At the GGA-PBEsol level, ordered Sn0.2Si0.3Ge0.5 (C2, monoclinic) shows a length of lattice vector a of 12.82 Å, a unit-cell edge length b of 5.760 Å, a c-axis length of 9.070 Å, a ρ_calc of 4.782 g/cm3, a ⟨d_NN⟩ of 2.446 Å and a lattice angle β of the conventional cell of 134.7 °.
According to GGA-PBE, ordered Ga0.5Al0.5Bi (P3m1, trigonal) has a length of lattice vector a of 4.543 Å, a c-axis length of 7.471 Å, a ρ_calc of 6.399 g/cm3 and a ⟨d_NN⟩ of 2.785 Å.
At the GGA-PBE level, Au3Bi3In2Sn (P3m1, trigonal) (+1% biaxial strain in the (0001) plane) shows a length of lattice vector a of 4.874 Å, a c-axis length of 12.10 Å, a ρ_calc of 10.45 g/cm3, a ⟨d_NN⟩ of 2.937 Å, a shortest Au–X distance (X in the first shell) of 2.823 Å and a distance from Au to its farthest first-shell neighbor of 3.207 Å.
At the GGA-PBEsol level, ordered W0.5Mo0.5 (P2/m, monoclinic) (+3% biaxial strain in the (001) plane) shows a length of lattice vector a of 2.805 Å, a unit-cell edge length b of 4.578 Å, a c-axis length of 7.513 Å, a ρ_calc of 14.45 g/cm3, a ⟨d_NN⟩ of 2.668 Å and a shortest Mo–X distance (X in the first shell) of 2.665 Å.
According to GGA-PBE, a free-standing 2D crystal of Mo2S2SeTe has a length of lattice vector a of 3.309 Å, a unit-cell edge length b of 5.715 Å, a ⟨d_NN⟩ of 2.493 Å and a thickness between the outermost atoms of 3.445 Å.
According to PBE+D3(BJ), ReSSe (P63mc, hexagonal) (at 1 GPa) has a length of lattice vector a of 3.119 Å, a c-axis length of 12.50 Å, a ρ_calc of 9.374 g/cm3, a ⟨d_NN⟩ of 2.435 Å, a shortest Se–X distance (X in the first shell) of 2.577 Å and a distance from Se to its farthest first-shell neighbor of 2.577 Å.
According to GGA-PBEsol, CdFeMg2O4 (P4/mmm, tetragonal) (at 10 GPa) has a length of lattice vector a of 3.921 Å, a c-axis length of 5.598 Å, a ρ_calc of 5.418 g/cm3, a ⟨d_NN⟩ of 2.072 Å, a shortest Mg–X distance (X in the first shell) of 2.407 Å and a distance from Mg to its farthest first-shell neighbor of 2.411 Å.
At the PBE+U level, La4NaO8V (Cmmm, orthorhombic) shows a length of lattice vector a of 5.654 Å, a unit-cell edge length b of 12.48 Å and a c-axis length of 5.717 Å.
According to PBE+U, KCr2Ir2O8 (C2/m) has a length of lattice vector a of 14.12 Å, a unit-cell edge length b of 3.120 Å, a c-axis length of 9.873 Å and a lattice angle β of the conventional cell of 131.8 °.
At the GGA-PBE level, a free-standing 2D crystal of S4SnTi shows a length of lattice vector a of 3.550 Å, a unit-cell edge length b of 6.294 Å, a ⟨d_NN⟩ of 2.485 Å and a thickness between the outermost atoms of 2.903 Å.
According to GGA-PBE, huntite-type B4Ga3O12Y has a length of lattice vector a of 9.550 Å, a c-axis length of 7.548 Å, a ρ_calc of 4.456 g/cm3 and a ⟨d_NN⟩ of 1.519 Å.
At the GGA-PBEsol level, LiTaO3 (R-3c) (+1% uniaxial strain along [0001]) shows a length of lattice vector a of 5.169 Å, a c-axis length of 13.80 Å, a ρ_calc of 7.361 g/cm3, a ⟨d_NN⟩ of 1.968 Å, a shortest Ta–X distance (X in the first shell) of 1.983 Å and a distance from Ta to its farthest first-shell neighbor of 1.983 Å. Experiment gives unstrained LiTaO3 (trigonal, R-3c) a = 5.22, c = 13.763 Å. Experiment gives unstrained LiTaO3 (trigonal, R3c) a density of 7.45 g/cm³ (single crystal, 298 K).
According to GGA-PBE, ordered Ge0.5Si0.5O2 (Fmmm, orthorhombic) (at 3 GPa) has a length of lattice vector a of 5.447 Å, a unit-cell edge length b of 12.85 Å, a c-axis length of 13.45 Å, a ρ_calc of 2.325 g/cm3, a ⟨d_NN⟩ of 1.655 Å and a shortest O–X distance (X in the first shell) of 1.622 Å.
At the GGA-PBE level, Ge2Ni3PtSi2 (Pm, monoclinic) (-0.75% biaxial strain in the (001) plane) shows a length of lattice vector a of 5.382 Å, a unit-cell edge length b of 3.446 Å, a c-axis length of 5.904 Å, a ρ_calc of 8.683 g/cm3, a ⟨d_NN⟩ of 2.349 Å and a shortest Pt–X distance (X in the first shell) of 2.371 Å.
At the GGA-PBEsol level, ordered Hf0.2Zr0.8O2 (I4/mmm, tetragonal) shows a length of lattice vector a of 3.576 Å, a c-axis length of 25.29 Å, a ρ_calc of 7.222 g/cm3 and a ⟨d_NN⟩ of 2.188 Å.
At the r²SCAN level, C2Hf2N3Ti3 (Imm2, orthorhombic) shows a length of lattice vector a of 3.120 Å, a unit-cell edge length b of 4.415 Å, a c-axis length of 15.55 Å, a ρ_calc of 8.786 g/cm3, a ⟨d_NN⟩ of 2.168 Å and a shortest Hf–X distance (X in the first shell) of 2.208 Å.
According to GGA-PBE, CoGa8Y2 (P4/mmm, tetragonal) has a length of lattice vector a of 4.246 Å and a c-axis length of 11.15 Å. In experiments on CoGa8Y2 (P4/mmm), a = 4.226, c = 11.04 Å (Ho2CoGa8 type).
According to rev-vdW-DF2, O4Pb3Sn (Pm, monoclinic) (-2% biaxial strain in the (001) plane) has a length of lattice vector a of 5.462 Å, a unit-cell edge length b of 4.582 Å, a c-axis length of 5.973 Å, a ρ_calc of 8.965 g/cm3, a ⟨d_NN⟩ of 2.220 Å and a shortest O–X distance (X in the first shell) of 2.109 Å.
At the GGA-PBE level, ordered Ga0.5Al0.5N (P3m1, trigonal) (P3m1 order with 50% unlike pairs) shows a length of lattice vector a of 3.172 Å, a c-axis length of 10.29 Å, a ρ_calc of 4.623 g/cm3 and a ⟨d_NN⟩ of 1.922 Å.
At the GGA-PBE level, GaAlAsSb (P3m1) (+2.4% uniaxial strain along [1-100]) shows a length of lattice vector a of 4.301 Å, a c-axis length of 6.943 Å, a ρ_calc of 4.450 g/cm3, a ⟨d_NN⟩ of 2.554 Å, a shortest As–X distance (X in the first shell) of 2.498 Å and a distance from As to its farthest first-shell neighbor of 2.606 Å.
According to GGA-PBE, Ge2N4Si (P21/m, monoclinic) (-3% biaxial strain in the (001) plane) has a length of lattice vector a of 7.700 Å, a unit-cell edge length b of 2.954 Å, a c-axis length of 8.040 Å, a ρ_calc of 4.728 g/cm3, a ⟨d_NN⟩ of 1.769 Å and a shortest Ge–X distance (X in the first shell) of 1.809 Å.
According to GGA-PBEsol, AgCuMg (Imma, orthorhombic) has a length of lattice vector a of 4.970 Å, a unit-cell edge length b of 5.457 Å, a c-axis length of 7.219 Å, a ρ_calc of 6.640 g/cm3 and a ⟨d_NN⟩ of 2.667 Å.
At the GGA-PBE level, As10Fe10NaNd4 (I4/m, tetragonal) shows a length of lattice vector a of 8.928 Å and a c-axis length of 10.44 Å.
According to GGA-PBE, cubic perovskite CaO3V (at 6 GPa) has a length of lattice vector a of 3.766 Å, a ρ_calc of 4.321 g/cm3, a ⟨d_NN⟩ of 2.039 Å, a shortest V–X distance (X in the first shell) of 1.883 Å, a distance from V to its farthest first-shell neighbor of 1.883 Å and a change in cell volume of -2.944 %. As measured, CaO3V (cubic perovskite, Pm-3m) at ambient pressure has a = 3.76 Å. As measured, CaO3V (perovskite type, Pnma) at ambient pressure has a density of 4.291 g/cm³ (X-ray cell volume).